DFT results

We ran PET-OMat-S (machine-learned potential) on Pb_Sb in trigonal Pt1 Sb2 Zr6 [No. 157] (1/12 substitution) and found that its substitution energy is 1.2 eV.